Calculated properties

Sc2ZnAl (#123), Y on the Sc site (YSc), 6.25% Y by r2SCAN => lattice constant a 3.348 Å, lattice constant c 6.833 Å, mean distance from the doped site to its 14 nearest neighbours 3.160 Å, change in volume per atom 1.281 %
Hf3Ti4C7 (R-3m) by r2SCAN => lattice constant a 3.168 Å, lattice constant c 53.99 Å
Cs2As3 (#69), Pb on the As site (PbAs) (site 2 of 2), 1 in 18 by HSE06 => lattice constant a 9.879 Å, lattice constant b 10.56 Å, lattice constant c 16.13 Å, mean distance from the doped site to its 2 nearest neighbours 2.667 Å, change in volume per atom 2.188 %
Co6Pd (#166) by r2SCAN => lattice constant a 2.545 Å, lattice constant c 43.13 Å
delafossite CuAlO2 (#166), Ta on the Cu site (TaCu), 6.25% Ta by r2SCAN => lattice constant a 2.848 Å, lattice constant c 17.11 Å, mean distance from the doped site to its 2 nearest neighbours 1.961 Å, change in volume per atom 1.241 %
ZrCd3 (#221) by r2SCAN => lattice constant a 4.387 Å
BaPdI4O12 (#1) by PBEsol => lattice constant a 5.789 Å, lattice constant b 7.293 Å, lattice constant c 7.910 Å
ordered Cd0.75Hg0.25S (#215), Cu on the Cd site (CuCd), 1 in 12 by r2SCAN => lattice constant a 5.851 Å, mean distance from the doped site to its 4 nearest neighbours 2.305 Å, change in volume per atom -2.439 %
CaF2-type CoSi2, In on the Co site (InCo), 1 in 16 by r2SCAN => lattice constant a 5.371 Å, mean distance from the doped site to its 8 nearest neighbours 2.625 Å, change in volume per atom 3.176 %
A15 Nb3Al (Pm-3n), Cd substituting for Al, 12.5% Cd by r2SCAN => lattice constant a 5.197 Å, mean distance from the doped site to its 12 nearest neighbours 2.970 Å, change in volume per atom 0.711 %
MoCu3Te4 (#215), I on the Te site (ITe), 1 in 16 by r2SCAN => lattice constant a 5.900 Å, mean distance from the doped site to its 4 nearest neighbours 2.723 Å, change in volume per atom 0.350 %
Na2BaMgP2O8 (#147), Sb on the P site (SbP), 25% Sb by HSE06 => lattice constant a 5.399 Å, lattice constant c 7.129 Å, mean distance from the doped site to its 4 nearest neighbours 1.850 Å, change in volume per atom 5.393 %
CuAlSTe (#24), Cd on the Al site (CdAl), 1 in 8 by r2SCAN => lattice constant a 5.665 Å, lattice constant b 5.674 Å, lattice constant c 11.40 Å, mean distance from the doped site to its 4 nearest neighbours 2.652 Å, change in volume per atom 1.332 %
Au4Ag5 (I4/mmm) by r2SCAN => lattice constant a 8.735 Å, lattice constant c 4.106 Å, density 14.07 g/cm³, mean distance to the nearest neighbour 2.897 Å, shortest distance between two atoms 2.895 Å
BeTe (#136) by r2SCAN => lattice constant a 6.883 Å, lattice constant c 4.012 Å
YNiO3 (Pnma) by r2SCAN => lattice constant a 5.490 Å, lattice constant b 7.396 Å, lattice constant c 5.170 Å
La6YAl (#123) by r2SCAN => lattice constant a 5.069 Å, lattice constant c 10.48 Å
HfMn2Pt9 (#123), Ag on the Pt site (AgPt) (site 4 of 4), 5.56% Ag by r2SCAN => lattice constant a 3.959 Å, lattice constant c 11.82 Å, mean distance from the doped site to its 12 nearest neighbours 2.824 Å, change in volume per atom 0.625 %
ScPtIn2 (#139) by r2SCAN => lattice constant a 4.526 Å, lattice constant c 15.90 Å, density 9.581 g/cm³, mean distance to the nearest neighbour 2.910 Å, shortest distance between two atoms 2.803 Å
Fe4Pt3Ni (P4/mmm), Cu substituting for Pt (site 2 of 2), 8.33% Cu by r2SCAN => lattice constant a 2.687 Å, lattice constant c 14.61 Å, mean distance from the doped site to its 12 nearest neighbours 2.669 Å, change in volume per atom -0.822 %
Cr3Si-type Nb3Si, Ge on the Si site (GeSi), 1 in 8 by r2SCAN => lattice constant a 5.105 Å, mean distance from the doped site to its 12 nearest neighbours 2.880 Å, change in volume per atom 0.389 %
BaAuGe (#198), Pt on the Au site (PtAu), 12.5% Pt by r2SCAN => lattice constant a 6.921 Å, mean distance from the doped site to its 3 nearest neighbours 2.417 Å, change in volume per atom -0.780 %
Sn4AsTe7 (#164) by r²SCAN+rVV10 => lattice constant a 4.217 Å, lattice constant c 24.19 Å
ordered Zr0.5Ti0.5O2 (#13), Hf on the Zr site (HfZr), 1 in 4 by r2SCAN => lattice constant a 4.901 Å, lattice constant b 5.177 Å, lattice constant c 5.043 Å, mean distance from the doped site to its 8 nearest neighbours 2.199 Å, change in volume per atom -0.514 %